Simulation summary

rev-vdW-DF2 run on reaction NH3* + Cl* → NH2* + HCl* on Mo(110) precovered with 5.3 Cl per nm², slab cell with a surface area of 1.12 nm² (remark: this method missed its lab check on clean surfaces' barriers; an adsorbed state may be short-lived) finished: transition-state energy relative to the separately adsorbed products = 0.24 eV